First-principles data

Within PET-OMAD-S (machine-learned potential), NbTi3C2N2 (I4/mmm, tetragonal) (remark: without LO-TO splitting) is found to have a top optical phonon of 671 cm-1. Within MACE-MPA-0 (machine-learned potential), Y2RuCo3 (R-3m, rhombohedral) (on the lattice of Sc2RuCo3) (remark: without LO-TO splitting) is found to have a top optical phonon of 304 cm-1.